Calculated properties

cubic CoAl (Pm3̄m, #221), (100) equi-biaxial tensile straining with free Poisson relaxation perpendicular to the plane / r²SCAN (remark: run without spin, though a magnetic state lies lower at the highest stress; past the first instability in r2SCAN) / separation r(Co–Co) of the neighboring atoms pulled apart most when biaxially strained by 18% 3.327 Å / separation r(Co–Co) of the neighboring atoms pulled apart most when biaxially strained by 20% 3.384 Å / separation r(Co–Co) of the neighboring atoms pulled apart most when biaxially strained by 22% 3.440 Å / separation r(Co–Co) of the neighboring atoms pulled apart most when biaxially strained by 24% 3.497 Å
bare zinc-blende ZnS(110), C atom (bonded to 3 H and C) of intact adsorbed acetic acid, surface coverage 0.82 nm⁻² / r2SCAN ΔSCF on r2SCAN+rVV10 geometries (remark: its lab check passed, but had no case like this) / C 1s core-level binding energy (CLBE, from the surface's pre-adsorption vacuum level, aligned to one measured peak) 291.17 eV
bare β-Ga2O3(010), C atom (bonded to O and 2 C, and to O of the surface) of intact adsorbed hexafluoroacetylacetone (enol), coverage 0.73 per nm² / r2SCAN+rVV10 (remark: the surface is metastable, as it has a lower form; at best metastable, as a reacted form is lower; a bond of the surface opens) / interatomic distance between bonded C and O atoms 1.43 Å / minimum bond distance r_min(C–C) 1.51 Å / max. C-C bond distance 1.55 Å / adsorbate–surface C–O bond length 1.38 Å / perpendicular height above the outermost heavy atom of the adsorbate-free substrate 1.6 Å
initially bare ZrN(100), after adsorbing 2.4 I per nm², reaction I(g) → I(surface), 0.84 nm² cell / r2SCAN+rVV10 (remark: not checked against measurements) / mean energy of reaction for building up this coverage from zero -3.74 eV